| formula | space group | case | method | remark | result |
|---|---|---|---|---|---|
| α-quartz SiO2 | P3221 | Zr on Si's site next to interstitial Cu, charge 0, spin 1/2, about C1 symmetry, nucleus: Si with 4 O at 1.59 to 1.62 Å, 4.74 Å from the atom with the most spin | HSE06 | this charge is never the stable one; the isotropic part lacks core polarization | principal ²⁹Si hyperfine value (smallest in size) -7.10 MHz; principal ²⁹Si hyperfine value (middle in size) -7.19 MHz; principal ²⁹Si hyperfine value (largest in size) -8.34 MHz |
| atomic P on the ferromagnetic Ni(111) surface | - | 2.1 × 10¹⁴ P atoms/cm², lowest-energy position | r2SCAN+rVV10 on rescaled rev-vdW-DF2 geometries | the same calculation in rev-vdW-DF2 missed its lab check on pure metals | adsorption energy (P taken from gaseous PH3 minus 3/2 H2, negative if exothermic) -1.55 eV |